Formula	Case	Theory	Remark	√(C_33^D/ρ) [km/s]
wz-ZnO with Sc and compensating vacancies on 8.33% and 4.17% of the cation lattice sites, respectively	fully relaxed Zn42Sc4O48 supercell, one special quasi-random structure	DFT (PBEsol)	not checked against measurements	5.78
wz-AlN containing Mg and Hf at overall cation-site fractions of 25% and 25%, with the dopants filling consecutive (0001) cation layers in turn	unstrained Al24Mg12Hf12N48 supercell	DFT-LDA	-	6.86
B4 AlN with 2.08% As occupancy of the anion site	unstrained Al48N47As supercell	DFT (PBEsol)	-	10.61
wurtzite ZnO with Mn on 4.17% of the cation sites	stress-free, one quasi-random Zn46Mn2O48 cell	HSE06 hybrid DFT	not checked against measurements	6.44
wurtzite ZnO with Zr on 4.17% of the cation sites and compensating vacancies on 4.17% of the cation sites	stress-free, one quasi-random Zn44Zr2O48 cell	DFT-LDA	not checked against measurements	5.79